First-principles data

crystal	space group	system	functional	remark	theoretical band gap [eV]	expt.
TaNi2	Cmmm	on the lattice of TaRh2	HSE12	-	0.00	-
Sc2AlN3	C2/m	+0.75% shear strain between [010] and [100]	GGA-PBEsol	-	0.25	-
GaPd2Pt	Fmmm, #69	-	HSE	-	0.00	-
HgCd2S2Te	Imm2, #44	(010) biaxial strain, ε∥ = +3%, ε⊥ = 0	B1WC	-	0.80	-
WSc6O12	R-3, #148	shear strain of +5.4% between the [1-100] and [0001] directions	HLE16	-	3.06	-
clausthalite (PbSe)	-	-	LDA	-	0.26	band gap 0.26 eV (NaCl type, at L)
AlRhRu2	P2/m, #10	-	GGA-PBEsol	-	0.00	-
PbLi2GeSe2S2	Fmm2, #42	-	QSGW	-	3.26	-
SrBaTe2	R-3m, #166	-	PBEsol+D3	-	1.77	-
SnHfO4	Cmmm, #65	at 9 GPa	N12-SX	-	4.69	-
NbCo5	Cmmm	on the lattice of NbIr5	HSE12s	-	0.00	-
CrTe2	P63/mmc	-	LDA	not the ground state; doubtful	0.39	-
TaAuAg	P4/nmm	-	GGA-PBEsol	-	0.00	-
MgAgInSn	P3m1	-	r2SCAN+SOC	-	0.00	-
high-temperature hexagonal Al2BaO4	-	-	HSE	-	5.60	Al2BaO4 (P63): band gap 5.8 eV (approximate)
ZnCdMgTe3	P6_3mc, #186	-	N12-SX	-	1.89	-